DFT results

Compound & Method & Remark & Bulk static dielectric constant of the film material along the film normal & Bulk high-frequency dielectric constant of the film material along the film normal \\
\hline
Fm-3m MgO(100) on Im-3m W(100) & r2SCAN+rVV10 & this method missed its lab check & 9.38 & 3.01 \\
ferroelectric orthorhombic HfO2 (210) on fcc Al (111) & r2SCAN+rVV10 & this method missed its lab check & 19.4 & 4.71 \\
rhombohedral YOF (01-12) on fcc Ag (111) & r2SCAN+rVV10 & this method missed its lab check & 12.1 & 3.31 \\
tetragonal Zr3GeO8 (001) on cubic TaC (100) & r2SCAN+rVV10 & this method missed its lab check & 15.7 & 4.56 \\
X1-La2SiO5 (010) on fcc Rh (111) & r2SCAN+rVV10 & this method missed its lab check & 14.5 & 3.65 \\
Fd-3m C(111) on Fm-3m Al(111) & r2SCAN+rVV10 & this method missed its lab check & 5.79 & 5.79 \\
orthorhombic AlGaN2 (100) on hexagonal WC (11-20) & r2SCAN+rVV10 & this method missed its lab check & 8.63 & 4.74 \\
cubic La2O3 (110) on cubic Ir (100) & r2SCAN+rVV10 & this method missed its lab check & 16.6 & 4.03 \\
tetragonal Zr3GeO8 (001) on tetragonal WSi2 (001) & r2SCAN+rVV10 & this method missed its lab check & 15.7 & 4.56 \\
TiO2 (100) (P42/mnm) (distorted by relaxation) on cubic TiC (100) & r2SCAN+rVV10 & this method missed its lab check & 311 & 6.61 \\
orthorhombic LaYO3 (100) on cubic Fe (100) & r2SCAN+rVV10 & this method missed its lab check & 27.6 & 4.32 \\
HfO2 (011) (Pbca) on hexagonal WC (11-20) & r2SCAN+rVV10 & this method missed its lab check & 19.6 & 4.79 \\
TiO2 (101) (I41/amd) on rutile IrO2 (100) & r2SCAN+rVV10 & this method missed its lab check & 54.2 & 6.12 \\
I41/amd HfSiO4(101) on monolayer WS2 & r2SCAN+rVV10 & this method missed its lab check & 11.4 & 3.77 \\
rhombohedral Ga2O3 (01-12) on orthorhombic NiSi (001) & r2SCAN+rVV10 & this method missed its lab check & 13.9 & 4.04 \\
tetragonal HfO2 (001) (distorted by relaxation) on tetragonal MoO2 (001) & r2SCAN+rVV10 & this method missed its lab check & 16.9 & 4.48 \\
Fm-3m SrF2(111) on monolayer InSe & r2SCAN+rVV10 & this method missed its lab check & 6.49 & 2.18 \\
Pnma YScO3(100) on Im-3m Mo(110) & r2SCAN+rVV10 & this method missed its lab check & 20.6 & 4.44 \\
P41212 SiO2(101) on monolayer GaSe & r2SCAN+rVV10 & this method missed its lab check & 4.01 & 2.25 \\
cubic ZnGa2O4 (100) on cubic RuAl (100) & r2SCAN+rVV10 & this method missed its lab check & 10.5 & 3.87 \\
HfO2 (010) (Pbca) on hexagonal Ru (10-11) & r2SCAN+rVV10 & this method missed its lab check & 22.4 & 4.88 \\
rhombohedral AlF3 (10-14) on cubic FeCo (110) & r2SCAN+rVV10 & this method missed its lab check & 4.94 & 1.98 \\
cubic BaF2 (110) on cubic TiN (100) & r2SCAN+rVV10 & this method missed its lab check & 7.33 & 2.30 \\
orthorhombic Si2CN4 (100) on fcc Au (111) & r2SCAN+rVV10 & this method missed its lab check & 5.17 & 2.85 \\